First-principles data

We ran PW91 on aurostibite (gold diantimonide) and found that its density of states N(E) averaged over approximately EF ± 0.4 eV is 0.426 states/eV per atom.
We ran r²SCAN on RuRhAl2 in P2/m (P4/mmm order) (remark: doubtful) and found that its density of states N(E) averaged over approximately EF ± 0.4 eV is 0.358 states/eV per atom.
We ran PBE on TaNbN2 in P-3m1 (on the lattice of TaMoN2) and found that its density of states N(E) averaged over approximately EF ± 0.4 eV is 0.283 states/eV per atom.
We ran PBE+D3(BJ) on TaMo3S5Te3 in Pm (+2.4% uniaxial deformation along [100]) and found that its density of states N(E) averaged over approximately EF ± 0.4 eV is 0.294 states/eV per atom, its ΔE vs. the undeformed cell is 4.812 meV/atom and its uniaxial normal stress (compression negative) is 3.384 GPa.